Task: estimate the PBE result for indium gallium arsenide (InGaAs2) [P3m1] (-1% biaxial strain parallel to (0001)).
Answer: lowest zone-center optical phonon frequency (negative if imaginary) 44.21 cm^-1

Q: What does MACE-MPA-0 (machine-learned potential) give for MgTeO4 [Cmcm]?
A: The lowest zone-center optical phonon frequency (negative if imaginary) is 88.96 cm^-1.

Task: estimate the MACE-MPA-0 (machine-learned potential) result for a two-dimensional structure of niobium sulfide (NbS2).
Answer: lowest zone-center optical phonon frequency (negative if imaginary) 182.4 cm^-1

Task: estimate the PET-OMat-S (machine-learned potential) result for lanthanum boride (LaB6) [Pm-3m] (with the lattice vectors of EuB6).
Answer: lowest zone-center optical phonon frequency (negative if imaginary) 173.0 cm^-1

Q: What does MACE-MPA-0 (machine-learned potential) give for Nb2O5 [Cmmm]?
A: The lowest zone-center optical phonon frequency (negative if imaginary) is -222.9 cm^-1.

Q: What does SevenNet-l3i5 (machine-learned potential) give for AgGa3 intermetallic [Cmmm] (remark: doubtful: it relaxed to a cell whose proportions differ from the given one's by over 8%)?
A: The lowest zone-center optical phonon frequency (negative if imaginary) is -26.31 cm^-1.

Task: estimate the MACE-MPA-0 (machine-learned potential) result for TiTa3Co8 intermetallic [P-4m2].
Answer: lowest zone-center optical phonon frequency (negative if imaginary) 53.12 cm^-1

Q: What does PBEsol give for cubic perovskite BaTiO3 (-4.5% equibiaxial strain in (001), other strain components zero)?
A: The lowest zone-center optical phonon frequency (negative if imaginary) is -178.4 cm^-1.

Q: What does r2SCAN give for Si2CGe [P3m1] (-3.6% uniaxial strain along [0001], other dimensions held)?
A: The lowest zone-center optical phonon frequency (negative if imaginary) is 96.19 cm^-1.

Q: What does LDA give for ZnSc2S2Se2 [Cmm2] (with the lattice vectors of ZnAl2S2Se2)?
A: The lowest zone-center optical phonon frequency (negative if imaginary) is 16.12 cm^-1.

Q: What does MACE-MPA-0 (machine-learned potential) give for C2Si3O10 [C2]?
A: The lowest zone-center optical phonon frequency (negative if imaginary) is 61.30 cm^-1.

Q: What does MACE-MPA-0 (machine-learned potential) give for barium lead hafnium oxide (Ba2PbHfO6) [P4/mmm]?
A: The lowest zone-center optical phonon frequency (negative if imaginary) is 68.49 cm^-1.